First-principles data

With LAK on r2SCAN geometries, we obtain for a Zn atom (neighbours O at 1.90, 1.91 and 1.99 Å; H at 1.70 Å; nearest metal Zn at 2.78 Å; 1.7 Å from the defect) at an O vacancy holding two H (charge +1; as two H on metals; the missing O was bonded to 2 In and 2 Zn; nearest metals Zn at 1.8 Å, Zn at 2.4 Å, In at 2.5 Å, In at 2.6 Å and Zn at 2.7 Å) in amorphous In-Zn oxide (In:Zn = 1:3) (remark: a learned potential made the glass; the structure isn't a minimum in HSE06; the isotropic part lacks core polarization; this form is never the stable one in HSE06) an A_iso(⁶⁷Zn) of -57.7 MHz, a principal ⁶⁷Zn HFCC (smallest in magnitude) of -47.4 MHz, an intermediate-magnitude principal component of the zinc-67 hyperfine interaction of -50.7 MHz and a principal ⁶⁷Zn HFCC (largest in magnitude) of -75.0 MHz.
Calculations on a Zn atom (neighbours O at 1.85, 1.91 and 2.00 Å; nearest metal Ga at 2.87 Å; 1.99 Å from the defect) at an O vacancy (charge +1; the missing O was bonded to 2 In, 1 Ga and 1 Zn; nearest metals Ga at 1.6 Å, Zn at 2.0 Å, In at 2.1 Å, In at 2.5 Å and Zn at 3.3 Å) in amorphous InGaZnO4 quenched at 3 K/ps with HSE06 on r2SCAN geometries (remark: not checked against measurements; a learned potential made the glass; the isotropic part lacks core polarization; this form is never the stable one in HSE06) yield an A_iso(⁶⁷Zn) of 45.8 MHz, a principal ⁶⁷Zn HFCC (smallest in magnitude) of 35.7 MHz, an intermediate-magnitude principal component of the zinc-67 hyperfine interaction of 40.8 MHz and a principal ⁶⁷Zn HFCC (largest in magnitude) of 60.9 MHz.